{"compound": "shorted PbTiO₃ FeCAP (P4mm phase, (001) orientation) with SrO-terminated SrRuO₃(001) on both sides", "system": "21 cation planes thick, ending in TiO2, cubic perovskite SrRuO3 strained to fit the film, abrupt single-domain model, at the interface that the polarization points toward", "method": "r²SCAN+rVV10", "remark": "not checked against measurements", "area-normalised count of contacts from film titanium to electrode oxygen [per nm²]": 6.6, "min. contact length (film Ti to electrode O) [Å]": 1.82, "mean interfacial bond length between film Ti and electrode O [Å]": 1.82, "area-normalised count of contacts from film oxygen to electrode strontium [per nm²]": 26.6, "min. contact length (film O to electrode Sr) [Å]": 2.93, "mean interfacial bond length between film O and electrode Sr [Å]": 2.93}